Simulation summary

| Compound | Space group | Case | Theory | Remark | Result |
|---|---|---|---|---|---|
| MgCd2Zn2S5 | Imm2 | +1% biaxial strain in the (001) plane, other dimensions held | PBEsol | - | frequency of the lowest Γ-point optical mode (negative values denote imaginary frequencies) 45.16 cm⁻¹ |
| BaCa3ZnAg | Imm2 | - | r2SCAN | - | density 3.574 g/cm^3; mean NN distance 3.228 Å; a-axis lattice constant 5.401 Å; lattice constant b 5.403 Å; unit-cell edge length c 27.44 Å; average nearest-neighbor distance around Zn (CN = 8) 3.263 Å |
| Ba3CuN2O | P4/mmm | - | PBEsol | - | V/N 21 Å3/atom |
| TaGaSeCl4 | C2 | -1% uniaxial strain along [100] | HSE06 | - | theoretical VBM–CBM gap 2.5 eV |
| La2AlGe | C2 | - | r2SCAN | - | a-axis lattice constant 4.633 Å; lattice constant b 11.63 Å; unit-cell edge length c 4.171 Å; density 5.578 g/cm^3; mean NN distance 2.929 Å; average nearest-neighbor distance around Ge (CN = 2) 2.628 Å |
| ordered Ba0.5Sr0.5F | R-3m | - | r2SCAN | - | V/N 28 Å3/atom |
| TiAu4Ag | C2/m | on the lattice of HfAu4Ag | r2SCAN | - | density of states within about 0.2 eV of the Fermi energy 0.629 states/eV per atom; Drude plasma energy ħω_p averaged over directions 4.586 eV; orientation-averaged ρλ product 12.50 10⁻¹⁶ Ω m² |
| pyrochlore Lu2V2O7 | Fd-3m | -2.4% uniaxial strain along [110] | r2SCAN | without LO-TO splitting | ω_max(Γ) 787 cm⁻¹ |